DFT-r2SCAN run on amorphous In-Zn oxide (In:Zn = 1:3), In atom (bonded to 5 O at 2.01 to 2.27 Å), defect-free, quenched sample 1 (remark: such values missed their lab check, which had only other elements; a learned potential made the glass) finished: C_Q(¹¹⁵In) = -252 MHz, quadrupolar asymmetry = 0.23
PBE0-D3(BJ)//ωB97X-D3(BJ) run on the gas-phase dissociation Ni(CO)3(CNMe) → Ni(CO)2(CNMe) + CO, CNMe: methyl isocyanide (remark: not checked against measurements) finished: bond dissociation energy at 0 K = 1.12 eV